DFT results

PBEsol gives Ca2GeO4 (Fddd, orthorhombic) a ΔEf of -2.63 eV atom⁻¹.
LDA predicts that TaScO4 (I41md, tetragonal) (remark: doubtful: it includes the strain energy of another functional's geometry) has a ΔEf of -3.54 eV atom⁻¹.
MACE-MPA-0 (machine-learned potential) predicts that Zr2HfSiO8 (P-42m, tetragonal) has a ΔEf of -3.39 eV atom⁻¹.
vdW-DF2 predicts that ordered Mg0.5Hg0.25Zn0.25Te0.75S0.25 (Cm, monoclinic) has a ΔEf of -0.74 eV atom⁻¹.